Computed values

Zr3NbBi in C2/m; PBEsol; Debye temperature Θ_D from the average sound velocity 266.6 K
orthorhombic MoB in Pnma; r2SCAN; Debye temperature Θ_D from the average sound velocity 640.5 K; vs measured: MoB (phase not stated): Debye temperature 553 K (calorimetric, low-temperature specific heat)
monoclinic Ba3CaZn4Sn4 in C2/m; PET-OMat-S (machine-learned potential); Debye temperature Θ_D from the average sound velocity 214.8 K
monoclinic Sc6SiS5 in C2/m; PBEsol; Debye temperature Θ_D from the average sound velocity 526.1 K
orthorhombic Cd2SeS in Cmmm; r2SCAN; Debye temperature Θ_D from the average sound velocity 165.9 K
monoclinic Mg2PtAg3O6 in C2/m; PBEsol; Debye temperature Θ_D from the average sound velocity 333.9 K
tetragonal Ca2AgInSe4 in I-42m; N12; Debye temperature Θ_D from the average sound velocity 118.7 K
CaPdGe2 in Cmcm; PET-MAD-S 1.6 (machine-learned potential); Debye temperature Θ_D from the average sound velocity 297.6 K
orthorhombic BaPbTiSnO6 in Pmmm; GAM; Debye temperature Θ_D from the average sound velocity 457.7 K
ScZrRuGa in P4mm; PBEsol; Debye temperature Θ_D from the average sound velocity 366.5 K
rhombohedral Sc2SeS in R3m; PBEsol; Debye temperature Θ_D from the average sound velocity 466.4 K
Zn3Al4Ga in R-3m; r2SCAN (remark: doubtful); Debye temperature Θ_D from the average sound velocity 297.8 K
orthorhombic CdHg3S2TeSe in Amm2; r2SCAN; Debye temperature Θ_D from the average sound velocity 147.4 K
orthorhombic TiRh5 in Cmmm; PBEsol; Debye temperature Θ_D from the average sound velocity 501.4 K
In4AlN5 in Cm; PBEsol; Debye temperature Θ_D from the average sound velocity 425.2 K
monoclinic Ga3AlP2NAs in Pm; GFN1-xTB (tight binding); Debye temperature Θ_D from the average sound velocity 367.6 K
cubic BaSrUCoO6 in F-43m; MACE-MPA-0 (machine-learned potential); Debye temperature Θ_D from the average sound velocity 184.0 K
ZrMoN2 in Pnma; PBEsol; Debye temperature Θ_D from the average sound velocity 666.3 K
monoclinic Sc3In2Te6 in C2/m; PBEsol; Debye temperature Θ_D from the average sound velocity 201.0 K
triclinic AgGeSiP3 in P1; PBEsol; Debye temperature Θ_D from the average sound velocity 358.3 K
trigonal HgGeSe in P3m1; PBEsol; Debye temperature Θ_D from the average sound velocity 144.6 K
SnGeSi5C in I-4; r2SCAN; Debye temperature Θ_D from the average sound velocity 546.7 K
monoclinic TaNb3Mo4 in P2/m; PBEsol; Debye temperature Θ_D from the average sound velocity 367.9 K
monoclinic Sr2N2Cl in C2/c; PBEsol; Debye temperature Θ_D from the average sound velocity 305.2 K